DFT results

[r²SCAN] CaAuTlIn (Pmma): ΔH_f = -0.52 eV per atom
[HSE] ZrTi₂O₆ (P1, #1): ΔH_f = -3.29 eV per atom
[HSE] Sr₇ZnMn₁₆F₄₈ (P31m, #157): ΔH_f = -3.19 eV per atom
[r²SCAN] K₅Hf₁₂N₁₈ (P2/m, #10): ΔH_f = -1.59 eV per atom
[r2SCAN+rVV10] Li₁₂HgCd₅S₁₂ (C2, #5): ΔH_f = -1.16 eV per atom
[r2SCAN+D4] HfTe2 (P63mc): ΔH_f = -0.98 eV per atom
[GGA-PBEsol] KCo₂Al₉ (P6/mmm, #191): ΔH_f = -0.30 eV per atom
[HSE] MgBeSn₂P₄ (I-4, #82): ΔH_f = -0.31 eV per atom
[r²SCAN] Ti₄Ta₂Ga₃C₄ (P-6m2, #187): ΔH_f = -0.80 eV per atom
[r2SCAN+U] orthorhombic CaTiO₃: ΔH_f = -3.46 eV per atom; vs experiment: formation enthalpy = -3.4379 eV/atom (298 K)
[r2SCAN+rVV10] LiMg3IrPtGa2 (P-4m2): ΔH_f = -0.51 eV per atom
[r²SCAN] LaTa₃O₉ (Pnma, #62): ΔH_f = -3.31 eV per atom